DFT results

BaPtTeS6 (P-31m) was studied in MS0, where its formation enthalpy equals -0.41 eV/atom.
Within r²SCAN, MnCu2NiTe4 (P-42m) is found to have a formation enthalpy of -0.21 eV/atom.
Within GGA-PBEsol, PdTa2Ge2 (C2/m) is found to have a formation enthalpy of -0.31 eV/atom.
Within PET-OMat-S (machine-learned potential), Mn2Mo3Pt2Ni3 (P4/mmm) is found to have a formation enthalpy of -0.11 eV/atom.
Within r²SCAN, Ta4Ru5 (I4/mmm) is found to have a formation enthalpy of -0.28 eV/atom.
ordered Zn0.5Cd0.5Te0.5Se0.5 (P4/mmm) was studied in HSE (remark: doubtful: it includes the strain energy of another functional's geometry), where its formation enthalpy equals -0.39 eV/atom.
PdAu5 (C2/m) was studied in PET-OMat-S (machine-learned potential), where its formation enthalpy equals -0.06 eV/atom.
Within HSE, MoRh6Ga (P4/mmm) is found to have a formation enthalpy of -0.44 eV/atom.
NbCo (Pnma) was studied in r²SCAN, where its formation enthalpy equals 0.04 eV/atom.
Within RPA@PBEsol, ZrRhPdCo (Pmmm) (remark: doubtful: it includes the strain energy of another functional's geometry) is found to have a formation enthalpy of -0.55 eV/atom.
Within SCAN, Cd3Al2S5Se (R3) (remark: doubtful: it includes the strain energy of another functional's geometry) is found to have a formation enthalpy of -0.99 eV/atom.
Ba2CuCd4Al3 (P-4m2) was studied in optPBE-vdW, where its formation enthalpy equals -0.22 eV/atom.